First-principles data

| crystal | case | functional | remark | isotropic ¹³C hyperfine coupling constant [MHz] | dipolar ¹³C hyperfine coupling constant T (A∥ = a_iso + 2T) [MHz] |
|---|---|---|---|---|---|
| 4H-silicon carbide | (Sc_Si + P_C) complex, 4H polytype, charge +1, spin 1/2, on the quasi-cubic site of C and the quasi-cubic site of Si, about Cs symmetry, nucleus: C with 3 Si at 1.86 to 1.91 Å and 1 Sc at 2.14 Å, with the most spin | r2SCAN on HSE06 geometries | in a test radical the isotropic part was over 25% off the all-electron value | 98.9 | 52.6 |